{"compound": "clean rutile GeO2(110) slab", "system": "ordered monolayer of the amine C4H11N (R-NH2 → RNH2*, R = butyl), 2.8 molecules per nm², 1 per cell", "method": "optB88-vdW on rev-vdW-DF2 geometries", "remark": "not checked against measurements; sensitive to the slab's thickness", "ΔE_rxn per molecule (vs uncoated surface + gas, negative if favourable) [eV]": -2.29}
{"compound": "clean wz-ZnO(10-10) surface", "system": "ordered monolayer of the phosphonic acid C12H24F3O3P (R-PO(OH)2 → RPO3H* + H*, R = 12,12,12-trifluorododecyl, H* on a surface anion), 2.39 molecules per nm², 2 per cell", "method": "BEEF-vdW on rev-vdW-DF2 geometries", "remark": "not checked against measurements; protons moved, so the layer isn't quite the equation's product", "ΔE_rxn per molecule (vs uncoated surface + gas, negative if favourable) [eV]": -3.78}
{"compound": "clean Cu(110)", "system": "ordered monolayer of the amine C10H6F17N (R-NH2 → RNH2*, R = 1H,1H,2H,2H-perfluorodecyl), 2.79 molecules per nm², 1 per cell", "method": "BEEF-vdW on rev-vdW-DF2 geometries", "remark": "not checked against measurements; a thicker slab binds a little more weakly", "ΔE_rxn per molecule (vs uncoated surface + gas, negative if favourable) [eV]": -1.32}
{"compound": "clean monoclinic WO3(001)", "system": "ordered monolayer of the carboxylic acid C7HF5O2 (R-COOH → RCOO* + H*, R = pentafluorophenyl, H* on a surface anion), 3.69 molecules per nm², 2 per cell", "method": "r2SCAN+rVV10 on rev-vdW-DF2 geometries", "remark": "not checked against measurements; protons moved, so the layer isn't quite the equation's product", "ΔE_rxn per molecule (vs uncoated surface + gas, negative if favourable) [eV]": -1.63}
{"compound": "clean RuAl(110) surface", "system": "ordered monolayer of the carboxylic acid C8H8O2 (R-COOH → RCOO* + ½ H2, R = benzyl), 3.19 molecules per nm², 2 per cell", "method": "BEEF-vdW on rev-vdW-DF2 geometries", "remark": "not checked against measurements; r2SCAN+rVV10's magnetism here may be an artefact; a ring has leant over, and binds through its carbons", "ΔE_rxn per molecule (vs uncoated surface + gas, negative if favourable) [eV]": -1.12}
{"compound": "clean Ti(0001)", "system": "ordered monolayer of the thiol C12H26S (R-SH → RS* + ½ H2, R = dodecyl), 3.85 molecules per nm², 2 per cell", "method": "optB88-vdW on rev-vdW-DF2 geometries", "remark": "not checked against measurements; r2SCAN+rVV10's magnetism here may be an artefact; without spin, though the layer may be magnetic", "ΔE_rxn per molecule (vs uncoated surface + gas, negative if favourable) [eV]": -4.18}
{"compound": "clean rutile TiO2(110) slab", "system": "ordered monolayer of the sulfonic acid C4H10O3S (R-SO3H → RSO3* + H*, R = butyl, H* on a surface anion), 5.23 molecules per nm², 2 per cell", "method": "r2SCAN+rVV10 on rev-vdW-DF2 geometries", "remark": "not checked against measurements; sensitive to the slab's thickness; not every molecule is bonded to the surface; protons moved, so the layer isn't quite the equation's product", "ΔE_rxn per molecule (vs uncoated surface + gas, negative if favourable) [eV]": -1.92}
{"compound": "clean Ru(0001)", "system": "ordered monolayer of the carboxylic acid C12H25NO2 (R-COOH → RCOO* + ½ H2, R = 11-aminoundecyl), 5.29 molecules per nm², 1 per cell", "method": "BEEF-vdW on rev-vdW-DF2 geometries", "remark": "not checked against measurements", "ΔE_rxn per molecule (vs uncoated surface + gas, negative if favourable) [eV]": -1.88, "bare-substrate work function [eV]": 5.23}
{"compound": "bare monoclinic HfO2(-111)", "system": "ordered monolayer of the phosphonic acid C6H2F5O3P (R-PO(OH)2 → RPO3H* + H*, R = pentafluorophenyl, H* on a surface anion), 3.44 molecules per nm², 3 per cell", "method": "r2SCAN+rVV10 on rev-vdW-DF2 geometries", "remark": "not checked against measurements", "ΔE_rxn per molecule (vs uncoated surface + gas, negative if favourable) [eV]": -3.87}
{"compound": "clean W(110)", "system": "ordered monolayer of the carboxylic acid C12H24O3 (R-COOH → RCOO* + ½ H2, R = 11-hydroxyundecyl), 4.04 molecules per nm², 2 per cell", "method": "rev-vdW-DF2", "remark": "not checked against measurements; a carboxylate has bent over, and binds through its carbon too", "ΔE_rxn per molecule (vs uncoated surface + gas, negative if favourable) [eV]": -3.11, "SAM formation energy per area vs the unfunctionalized surface and gas-phase precursor (favorable when negative) [eV/nm²]": -12.6}
{"compound": "clean GaN(10-10) surface", "system": "ordered monolayer of the amine C8H19N (R-NH2 → RNH2*, R = octyl), 4.06 molecules per nm², 2 per cell", "method": "BEEF-vdW on rev-vdW-DF2 geometries", "remark": "not checked against measurements; protons moved, so the layer isn't quite the equation's product", "ΔE_rxn per molecule (vs uncoated surface + gas, negative if favourable) [eV]": -2.06}
{"compound": "bare ZrN(100)", "system": "ordered monolayer of the thiol C8H18S (R-SH → RS* + ½ H2, R = octyl), 3.18 molecules per nm², 1 per cell", "method": "optB88-vdW on rev-vdW-DF2 geometries", "remark": "not checked against measurements", "ΔE_rxn per molecule (vs uncoated surface + gas, negative if favourable) [eV]": -2.82}
{"compound": "clean rutile SnO2(110) slab", "system": "ordered monolayer of the alcohol C4H10O (R-OH → RO* + H*, R = butyl, H* on a surface anion), 2.33 molecules per nm², 1 per cell", "method": "optB88-vdW on rev-vdW-DF2 geometries", "remark": "not checked against measurements; sensitive to the slab's thickness", "ΔE_rxn per molecule (vs uncoated surface + gas, negative if favourable) [eV]": -2.29}
{"compound": "clean Ir(111)", "system": "ordered monolayer of C6H6O (R-OH → RO* + ½ H2, R = phenyl), 5.24 molecules per nm², 2 per cell", "method": "BEEF-vdW on rev-vdW-DF2 geometries", "remark": "not checked against measurements; a thicker slab probably binds a little more strongly", "ΔE_rxn per molecule (vs uncoated surface + gas, negative if favourable) [eV]": 0.37}
{"compound": "bare MgO(100)", "system": "ordered monolayer of the amine C12H27N (R-NH2 → RNH2*, R = dodecyl), 3.25 molecules per nm², 2 per cell", "method": "r2SCAN+rVV10 on rev-vdW-DF2 geometries", "remark": "not checked against measurements", "ΔE_rxn per molecule (vs uncoated surface + gas, negative if favourable) [eV]": -1.63}
{"compound": "clean Ni(111)", "system": "ordered monolayer of the carboxylic acid C3H6O2 (R-COOH → RCOO* + ½ H2, R = ethyl), 5.5 molecules per nm², 2 per cell", "method": "optB88-vdW on rev-vdW-DF2 geometries", "remark": "not checked against measurements", "ΔE_rxn per molecule (vs uncoated surface + gas, negative if favourable) [eV]": -1.10}
{"compound": "bare Pd(111)", "system": "ordered monolayer of the phosphonic acid C4H11O3P (R-PO(OH)2 → RPO3H* + ½ H2, R = butyl), 3.81 molecules per nm², 1 per cell", "method": "optB88-vdW on rev-vdW-DF2 geometries", "remark": "not checked against measurements; r2SCAN+rVV10's magnetism here may be an artefact", "ΔE_rxn per molecule (vs uncoated surface + gas, negative if favourable) [eV]": -1.54}
{"compound": "clean Nb(110)", "system": "ordered monolayer of the carboxylic acid C19H38O2 (R-COOH → RCOO* + ½ H2, R = octadecyl), 4.34 molecules per nm², 1 per cell", "method": "rev-vdW-DF2", "remark": "not checked against measurements; a carboxylate has bent over, and binds through its carbon too", "ΔE_rxn per molecule (vs uncoated surface + gas, negative if favourable) [eV]": -4.57, "SAM formation energy per area vs the unfunctionalized surface and gas-phase precursor (favorable when negative) [eV/nm²]": -19.9}
{"compound": "bare β-Ga2O3(010)", "system": "ordered monolayer of the thiol C18H38S (R-SH → RS* + H*, R = octadecyl, H* on a surface anion), 2.91 molecules per nm², 2 per cell", "method": "r2SCAN+rVV10 on rev-vdW-DF2 geometries", "remark": "not checked against measurements; the uncoated surface has a lower, rebuilt form", "ΔE_rxn per molecule (vs uncoated surface + gas, negative if favourable) [eV]": -3.97}
{"compound": "bare Mo(110)", "system": "ordered monolayer of the sulfonic acid C6H6O3S (R-SO3H → RSO3* + ½ H2, R = phenyl), 4.77 molecules per nm², 2 per cell", "method": "rev-vdW-DF2", "remark": "not checked against measurements", "ΔE_rxn per molecule (vs uncoated surface + gas, negative if favourable) [eV]": -2.90, "SAM formation energy per area vs the unfunctionalized surface and gas-phase precursor (favorable when negative) [eV/nm²]": -13.8, "bare-substrate work function [eV]": 4.84}
{"compound": "clean Al(111)", "system": "ordered monolayer of the sulfonic acid C12H26O3S (R-SO3H → RSO3* + ½ H2, R = dodecyl), 3.63 molecules per nm², 1 per cell", "method": "r2SCAN+rVV10 on rev-vdW-DF2 geometries", "remark": "not checked against measurements; a thicker slab binds a little more weakly", "ΔE_rxn per molecule (vs uncoated surface + gas, negative if favourable) [eV]": -3.07}
{"compound": "bare AlN(10-10)", "system": "ordered monolayer of the thiol C2H6S (R-SH → RS* + H*, R = ethyl, H* on a surface anion), 4.32 molecules per nm², 2 per cell", "method": "optB88-vdW on rev-vdW-DF2 geometries", "remark": "not checked against measurements", "ΔE_rxn per molecule (vs uncoated surface + gas, negative if favourable) [eV]": -3.16}
{"compound": "hexagonal La2O3, clean (0001) surface", "system": "ordered monolayer of the alcohol C10H5F17O (R-OH → RO* + H*, R = 1H,1H,2H,2H-perfluorodecyl, H* on a surface anion), 2.99 molecules per nm², 2 per cell", "method": "rev-vdW-DF2", "remark": "not checked against measurements; includes a rearrangement of the surface", "ΔE_rxn per molecule (vs uncoated surface + gas, negative if favourable) [eV]": -1.81, "SAM formation energy per area vs the unfunctionalized surface and gas-phase precursor (favorable when negative) [eV/nm²]": -5.4}
{"compound": "diamond(111), with one H on each top C atom", "system": "ordered monolayer of the alkene C12H7F17 (C-H* + R-CH=CH2 → C-CH2CH2R*, R = 1H,1H,2H,2H-perfluorodecyl), 2.61 molecules per nm², 1 per cell", "method": "optB88-vdW on rev-vdW-DF2 geometries", "remark": "not checked against measurements", "ΔE_rxn per molecule (vs uncoated surface + gas, negative if favourable) [eV]": -1.27}
{"compound": "clean Pt(111)", "system": "ordered monolayer of the amine C18H39N (R-NH2 → RNH2*, R = octadecyl), 3.75 molecules per nm², 1 per cell", "method": "rev-vdW-DF2", "remark": "not checked against measurements", "ΔE_rxn per molecule (vs uncoated surface + gas, negative if favourable) [eV]": -2.59, "SAM formation energy per area vs the unfunctionalized surface and gas-phase precursor (favorable when negative) [eV/nm²]": -9.7, "bare-substrate work function [eV]": 5.99}
{"compound": "clean NiAl(110) surface", "system": "ordered monolayer of the alcohol C8H18O (R-OH → RO* + ½ H2, R = octyl), 4.33 molecules per nm², 1 per cell", "method": "optB88-vdW on rev-vdW-DF2 geometries", "remark": "not checked against measurements", "ΔE_rxn per molecule (vs uncoated surface + gas, negative if favourable) [eV]": -1.91}
{"compound": "bare TiN(100)", "system": "ordered monolayer of the thiol C6H5F9S (R-SH → RS* + ½ H2, R = 1H,1H,2H,2H-perfluorohexyl), 2.8 molecules per nm², 1 per cell", "method": "BEEF-vdW on rev-vdW-DF2 geometries", "remark": "not checked against measurements", "ΔE_rxn per molecule (vs uncoated surface + gas, negative if favourable) [eV]": -1.44, "bare-substrate work function [eV]": 3.15}